Relaxed structures from a DFT study of an O vacancy near the interface of HfO2 on GaN(0001)

They can include metastable forms and reference structures, such as a clean host or a free molecule. Learned potentials proposed many of the starting structures, and made any amorphous part.

A periodic cell (Ga150H8Hf72N150O145, charge +1, net moment 1 μB), relaxed in HSE06:
525
Lattice="11.037 11.47 0 -11.92 11.47 0 0.3635 -0.1144 23.3649" pbc="T T T"
N -2.534 2.609 0.087
N 2.56 3.989 0.12
N -6.621 6.409 0.119
N 4.885 6.4 0.129
N 1.83 7.036 0.143
N -1.23 7.88 0.085
N -10.487 10.267 0.125
N 0.993 10.268 0.105
N -5.205 11.898 0.077
N 6.282 11.901 0.092
N -2.983 14.083 0.097
N -6.151 14.865 0.085
N 5.325 14.88 0.09
N -1.655 19.345 0.092
N 0.569 1.598 0.187
N -0.508 4.729 0.15
N -4.486 8.634 0.185
N 7.002 8.642 0.204
N -7.332 9.349 0.172
N 4.165 9.356 0.214
N 0.146 13.092 0.171
N 2.132 15.489 0.153
N -0.955 16.2 0.195
N 1.4 18.533 0.244
N -3.48 5.644 0.266
N -2.146 10.941 0.319
N 9.332 10.935 0.325
N 3.215 12.474 0.327
N -3.911 17.115 0.275
N -8.254 12.459 0.374
Ga 4.364 4.582 0.731
Ga 0.549 8.443 0.699
Ga -2.664 9.087 0.71
Ga 3.93 16.064 0.748
Ga 0.099 19.924 0.742
Ga -3.093 20.55 0.713
Ga -0.75 2.921 0.827
Ga -3.939 3.799 0.786
Ga 1.252 5.272 0.805
Ga -1.652 6.117 0.82
Ga -5.65 10.078 0.819
Ga 5.842 10.085 0.847
Ga -8.684 10.609 0.775
Ga 2.796 10.614 0.752
Ga -3.442 12.323 0.788
Ga 8.045 12.323 0.801
Ga -1.201 14.392 0.832
Ga -4.382 15.268 0.792
Ga -2.09 17.593 0.844
Ga -4.854 6.868 0.941
Ga -7.907 7.645 0.944
Ga 3.546 7.621 0.898
Ga -6.529 13.108 0.87
Ga 4.945 13.117 0.856
Ga -9.676 13.682 0.905
Ga 1.811 13.698 0.913
Ga 0.801 16.747 0.85
Ga -11.818 11.401 0.998
Ga -0.331 11.409 0.973
Ga -5.289 18.337 0.953
N 4.439 4.584 2.724
N 0.509 8.403 2.701
N -2.602 9.144 2.712
N 2.73 10.682 2.746
N 4.002 16.061 2.739
N 0.065 19.878 2.734
N -3.037 20.614 2.719
N -0.804 3.011 2.792
N -3.906 3.823 2.756
N 1.351 5.327 2.765
N -1.707 6.11 2.774
N -4.819 6.864 2.843
N 3.572 7.631 2.82
N -5.661 9.98 2.778
N 5.825 9.984 2.796
N -8.749 10.673 2.764
N -3.456 12.238 2.751
N 8.027 12.241 2.759
N -6.542 13.019 2.802
N 4.934 13.022 2.791
N -9.655 13.736 2.837
N 1.829 13.739 2.84
N -1.246 14.478 2.8
N -4.349 15.294 2.761
N 0.91 16.799 2.8
N -2.148 17.584 2.795
N 6.661 6.865 2.852
N -7.896 7.638 2.855
N -0.375 11.429 2.87
N -0.818 22.895 2.891
Ga -2.579 2.545 3.415
Ga 2.691 4.069 3.406
Ga -0.4 4.811 3.412
Ga -3.462 5.597 3.428
Ga 4.884 6.344 3.429
Ga 1.79 7.115 3.397
Ga -1.26 7.904 3.375
Ga -4.352 8.675 3.404
Ga 7.132 8.675 3.41
Ga -7.419 9.436 3.426
Ga 4.054 9.429 3.398
Ga -10.498 10.153 3.44
Ga 0.98 10.151 3.413
Ga -2.17 10.919 3.402
Ga 9.307 10.918 3.417
Ga -5.212 11.746 3.421
Ga 6.266 11.754 3.425
Ga -8.311 12.458 3.409
Ga 3.17 12.458 3.408
Ga -3.023 14.01 3.412
Ga -6.128 14.813 3.398
Ga 5.353 14.813 3.398
Ga 2.255 15.541 3.42
Ga -0.845 16.278 3.427
Ga -3.905 17.067 3.436
Ga 4.45 17.815 3.45
Ga 1.352 18.589 3.419
Ga -1.702 19.376 3.398
Ga 0.501 1.758 3.47
Ga 0.062 13.226 3.467
N -1.266 7.89 5.347
N 0.496 1.767 5.408
N 2.703 4.069 5.364
N -0.391 4.822 5.376
N -3.469 5.598 5.38
N 4.909 6.358 5.374
N 1.81 7.116 5.359
N -4.349 8.653 5.363
N 7.133 8.653 5.366
N -7.43 9.413 5.378
N 4.046 9.41 5.355
N 0.954 10.163 5.369
N -2.154 10.929 5.359
N 9.325 10.931 5.37
N -5.219 11.71 5.366
N 6.261 11.716 5.368
N -8.318 12.464 5.36
N 3.163 12.465 5.358
N 0.057 13.235 5.405
N -3.022 14 5.375
N 8.457 14.004 5.377
N -6.117 14.783 5.351
N 5.364 14.785 5.352
N 2.266 15.54 5.376
N -0.832 16.291 5.389
N -3.909 17.067 5.385
N 4.471 17.83 5.391
N 1.372 18.589 5.38
N -1.705 19.362 5.366
N 0.513 21.636 5.391
Ga 2.275 2.273 5.983
Ga -0.822 3.047 6.036
Ga 4.473 4.577 5.988
Ga 1.373 5.336 6.005
Ga -1.701 6.111 6.008
Ga -4.798 6.877 6.014
Ga 6.677 6.876 6.005
Ga 3.579 7.633 5.991
Ga 0.491 8.386 6.006
Ga -2.589 9.153 6.016
Ga 8.89 9.155 6.026
Ga -5.667 9.925 6.007
Ga 5.808 9.925 5.993
Ga -8.756 10.682 6.006
Ga 2.722 10.678 5.988
Ga -0.385 11.438 5.989
Ga 11.093 11.442 6.002
Ga -3.459 12.209 6.008
Ga 8.021 12.214 6.014
Ga -6.548 12.984 5.968
Ga 4.933 12.988 5.971
Ga 1.836 13.742 5.984
Ga -1.263 14.514 6.034
Ga -4.347 15.278 5.995
Ga 7.132 15.281 6
Ga 4.036 16.046 6
Ga 0.934 16.807 6.016
Ga -2.143 17.581 6.017
Ga 3.141 19.104 6.012
Ga 0.051 19.858 6.027
N 2.278 2.27 7.928
N 4.486 4.572 7.931
N 5.803 9.912 7.942
N 2.717 10.676 7.935
N -0.386 11.451 7.943
N -6.537 12.964 7.909
N 4.945 12.969 7.911
N 1.839 13.74 7.929
N -4.336 15.27 7.946
N 4.048 16.044 7.942
N -0.812 3.048 8.011
N 1.377 5.332 7.972
N -1.706 6.103 7.973
N -4.802 6.875 7.976
N 6.674 6.876 7.966
N 3.577 7.626 7.953
N 0.483 8.381 7.965
N -2.591 9.156 7.977
N 8.891 9.159 7.983
N -5.674 9.91 7.957
N -8.761 10.678 7.952
N 11.095 11.455 7.955
N -3.456 12.193 7.962
N 8.027 12.198 7.968
N -1.251 14.516 8.008
N 7.141 15.272 7.953
N 0.939 16.805 7.984
N -2.145 17.576 7.979
N 3.139 19.098 7.975
N 0.045 19.856 7.985
Ga 2.726 4.048 8.54
Ga 0.94 10.18 8.548
Ga -8.303 12.472 8.537
Ga 3.18 12.469 8.525
Ga -6.115 14.745 8.526
Ga 5.365 14.748 8.542
Ga 2.288 15.519 8.546
Ga 0.531 1.753 8.595
Ga -0.388 4.848 8.634
Ga -3.477 5.596 8.59
Ga 4.904 6.356 8.586
Ga 1.817 7.12 8.595
Ga -1.285 7.883 8.636
Ga -4.353 8.66 8.642
Ga 7.125 8.662 8.628
Ga -7.433 9.411 8.602
Ga 4.045 9.407 8.582
Ga -2.129 10.927 8.63
Ga 9.354 10.93 8.638
Ga -5.23 11.686 8.584
Ga 6.251 11.685 8.575
Ga 0.09 13.217 8.585
Ga -3.032 13.973 8.576
Ga 8.446 13.979 8.588
Ga -0.827 16.317 8.635
Ga -3.92 17.066 8.579
Ga 4.466 17.825 8.604
Ga 1.377 18.593 8.613
Ga -1.725 19.355 8.647
Ga 0.499 21.655 8.569
N 3.207 12.469 10.449
N 2.763 4.034 10.477
N -3.499 5.584 10.542
N 4.031 9.408 10.539
N 0.936 10.187 10.482
N -5.221 11.668 10.531
N 6.263 11.663 10.519
N -8.282 12.478 10.462
N -3.032 13.947 10.55
N -6.107 14.723 10.451
N 5.369 14.727 10.473
N 2.324 15.503 10.484
N -3.943 17.054 10.529
N 0.495 21.667 10.505
N 0.563 1.764 10.573
N -0.378 4.855 10.645
N 4.878 6.352 10.553
N 1.798 7.111 10.579
N -1.292 7.879 10.595
N -4.366 8.667 10.6
N 7.116 8.672 10.582
N -7.447 9.416 10.56
N -2.104 10.931 10.596
N 9.381 10.934 10.602
N 0.124 13.225 10.562
N 8.443 13.956 10.566
N -0.817 16.321 10.646
N 4.44 17.82 10.574
N 1.356 18.587 10.6
N -1.731 19.35 10.607
Ga -4.374 15.251 11.043
Ga 2.367 2.268 11.125
Ga -0.808 3.028 11.07
Ga 4.525 4.526 11.107
Ga 1.464 5.275 11.118
Ga 6.666 6.889 11.135
Ga 0.469 8.441 11.105
Ga -8.772 10.718 11.086
Ga 2.706 10.709 11.056
Ga -6.527 12.962 11.149
Ga 4.961 12.952 11.139
Ga 1.932 13.728 11.106
Ga -1.249 14.492 11.052
Ga 7.1 15.258 11.072
Ga 4.079 15.997 11.138
Ga 1.024 16.744 11.128
Ga 0.026 19.921 11.126
Ga -4.81 6.881 11.163
Ga 3.563 7.65 11.179
Ga -0.34 11.435 11.231
Ga -3.48 12.134 11.163
Ga 8.001 12.135 11.159
Ga 3.126 19.124 11.193
Ga -1.774 6.122 11.294
Ga -2.598 9.155 11.336
Ga 8.876 9.158 11.335
Ga -5.705 9.939 11.273
Ga 5.771 9.933 11.254
Ga 11.138 11.448 11.255
Ga -2.219 17.587 11.289
O 2.506 11.001 12.844
O -0.887 2.792 12.924
O 2.044 5.253 12.937
H -2.613 9.252 12.892
H 8.843 9.255 12.892
O -8.967 11.022 12.874
O 4.968 12.721 12.942
O -6.566 12.755 12.949
O -1.33 14.237 12.902
O -4.413 15.137 12.914
O 7.051 15.16 12.948
O -7.123 15.691 12.935
O 1.62 16.738 12.938
O 2.499 2.394 13.027
O -5.073 6.844 13.013
O 6.405 6.883 12.98
O 0.637 8.608 12.98
O 2.074 13.818 12.995
O 4.339 15.717 12.979
O 0.201 20.1 13.004
O 0.339 0.079 13.128
O -2.195 6.25 13.073
O 3.387 7.847 13.067
O -5.815 9.916 13.14
O 5.647 9.909 13.117
O -0.098 11.509 13.107
O -3.615 12.069 13.096
O 7.877 12.072 13.084
O -2.658 17.703 13.062
O 2.971 19.321 13.083
Hf 1.528 7.024 13.882
Hf 0.247 13.367 13.928
Hf -3.106 13.935 13.884
Hf 8.366 13.937 13.884
Hf 1.101 18.511 13.875
Hf 0.689 1.927 13.986
Hf 3.518 12.249 14.119
Hf -5.486 16.561 14.077
Hf -5.08 5.082 14.156
Hf -6.313 8.043 14.179
Hf 5.135 8.018 14.169
Hf -7.999 12.307 14.159
Hf 3.334 4.329 14.319
Hf -10.235 10.205 14.349
Hf 1.238 10.171 14.311
Hf 2.866 15.777 14.352
O 4.702 6.017 14.608
Hf -4.563 11.066 14.636
Hf 6.892 11.054 14.596
O -0.04 5.973 14.697
O -0.475 17.479 14.691
O 4.268 17.528 14.709
Hf -2.052 6.173 15.005
O -4.617 8.985 14.976
O 6.802 8.995 14.982
O -2.931 15.564 15.028
Hf -2.487 17.657 14.997
O -2.494 4.082 15.054
O 3.094 10.429 15.143
O 0.989 14.889 15.074
O 1.476 3.401 15.217
O -8.383 10.483 15.191
O -10.054 12.273 15.153
O 1.452 12.281 15.153
O -1.436 13.28 15.341
O -1.025 1.818 15.361
O 2.414 5.896 15.412
O 3.557 13.94 15.38
O 1.965 17.361 15.41
O 1.44 8.275 15.459
O -6.321 11.88 15.527
O -4.133 13.187 15.53
O 7.287 13.175 15.494
O -7.949 14.003 15.456
O 1.063 19.745 15.482
O -4.042 6.248 15.608
O 5.151 11.802 15.55
O -4.485 17.774 15.566
O -0.12 10.178 15.795
O -5.88 15.554 15.768
O -0.579 21.6 15.811
O -2.9 10.719 15.877
O 8.534 10.712 15.877
O 5.488 15.574 15.898
O 4.29 8.34 16.105
O -7.149 8.43 16.1
O -1.773 7.936 16.22
O -2.222 19.397 16.244
Hf 0.697 4.949 16.339
Hf 0.259 16.378 16.294
Hf -3.619 8.847 16.671
Hf 7.829 8.819 16.664
Hf 10.283 11.624 16.671
Hf -1.187 11.657 16.679
Hf 5.632 13.647 16.724
Hf -5.901 13.701 16.694
Hf 4.202 10.324 16.841
O -1.942 16.74 16.827
Hf -2.084 3.127 16.89
O -1.487 5.26 16.858
Hf -7.236 10.444 16.853
Hf 2.115 13.526 16.895
Hf -2.565 14.589 16.873
Hf 2.557 18.64 16.9
Hf 2.985 7.084 17.005
Hf -9.4 13.685 17.046
Hf 0.017 8.584 17.139
O -5.198 10.181 17.12
O 6.236 10.106 17.174
O 2.046 15.615 17.178
Hf -0.431 20.011 17.193
O 4.655 5.836 17.314
O 2.427 4.357 17.376
Hf -5.24 16.927 17.415
Hf -4.849 5.449 17.482
O 0.754 6.61 17.496
O 0.368 17.991 17.502
O 0.843 1.206 17.554
O -0.102 3.612 17.639
O 0.431 12.706 17.598
O -4.381 14.916 17.584
O 7.123 14.895 17.567
O -0.588 15.086 17.6
O 4.06 17.408 17.556
O 3.093 11.873 17.698
O -8.383 11.982 17.715
O 2.112 8.888 17.844
O -4.575 7.493 17.911
O 6.897 7.484 17.919
O 1.618 20.274 17.932
O -2.109 12.911 18.021
O 9.374 12.893 18.028
O 3.884 14.117 18.144
O -7.495 14.289 18.101
O -0.822 10.186 18.178
O -1.255 21.652 18.189
O -5.835 12.358 18.323
O 5.719 12.367 18.369
O 8.239 9.522 18.674
O -3.26 9.564 18.671
Hf 3.836 4.713 18.811
O -3.112 5.758 18.823
O -7.035 9.832 18.826
Hf 3.287 15.942 18.791
Hf -1.543 17.074 18.817
O -3.498 17.276 18.79
Hf -1.135 5.59 18.865
O 4.421 9.923 18.893
O 3.088 6.713 19.077
O -1.082 7.61 19.122
O -1.33 19.094 19.095
Hf 0.042 2.243 19.202
Hf 6.437 10.528 19.172
Hf -5.08 10.561 19.163
Hf -0.385 13.799 19.213
O 5.364 16.121 19.21
O 2.127 2.726 19.337
O -6.047 16.308 19.254
O 1.521 14.66 19.442
Hf 3.92 12.393 19.648
Hf -7.597 12.605 19.626
O -1.424 3.7 19.655
Hf -3.552 7.582 19.721
Hf 2.874 8.894 19.711
O -1.856 15.218 19.652
Hf -8.616 8.983 19.755
Hf -4.015 19.022 19.75
Hf 9.696 10.425 19.95
Hf -1.805 10.488 19.934
O -0.071 0.547 20.339
O -0.479 12.047 20.28
O -5.009 8.919 20.445
O 6.456 8.88 20.44
O 2.423 10.697 20.409
O -9.089 10.77 20.366
O -3.55 11.638 20.414
O 7.965 11.59 20.428
O -6.192 11.519 20.726
O -6.374 13.958 20.697
O 1.356 5.126 20.786
O 1.366 7.893 20.835
O 5.347 11.44 20.778
O 5.087 13.867 20.752
O -7.413 7.806 20.944
O 3.405 16.182 20.925
O 1.037 19.348 20.867
O 3.903 4.695 20.962
O -2.419 8.754 20.994
O -1.918 17.394 21.04
O -2.808 20.152 20.972
O -1.439 5.893 21.07
O -4.629 6.421 21.142
O 4.01 7.914 21.128
Hf 5.683 15.786 21.133
O 0.83 16.723 21.131
O -0.286 9.866 21.206
O 2.429 12.998 21.166
Hf -5.776 15.862 21.168
O -5.039 17.907 21.202
O -0.679 21.287 21.207
O 0.183 2.848 21.294
Hf -0.632 7.826 21.285
O -0.336 14.315 21.327
O 7.476 14.843 21.268
O -3.998 14.87 21.276
Hf -0.993 19.244 21.281
Hf 2.124 3.346 21.449
Hf 2.643 6.434 21.446
O -8.973 12.961 21.355
Hf -4.819 12.798 21.489
Hf 6.697 12.764 21.498
Hf 1.589 14.862 21.518
Hf -10.475 11.426 21.638
Hf 1.014 11.423 21.595
Hf 2.268 17.904 21.622
Hf -1.494 3.917 21.686
Hf -1.966 15.426 21.691
Hf -5.695 7.997 22.041
Hf 5.776 8.021 22.086
H -3.226 5.754 22.639
H -1.688 10.831 22.674
H 9.79 10.844 22.68
H -7.949 12.453 22.723
H 3.539 12.477 22.679
H -3.659 17.25 22.654
